| compound | system | theory | remark | reaction energy (from the free gas and the empty glass, negative if favourable) [eV] |
|---|---|---|---|---|
| vitreous LaAlO3 | reaction La-O + HCl → La-Cl + H-O of one molecule with one La-O bond, 3-bond average, typical sites | r2SCAN on r2SCAN+rVV10 geometries | the same calculation in r2SCAN+rVV10 missed its lab check on reaction energies; a learned potential made the glass; the search is unsure in glasses with a metal; at some sites the attacked bond doesn't fully break; at some sites it includes a lasting rearrangement of the glass | 0.30 |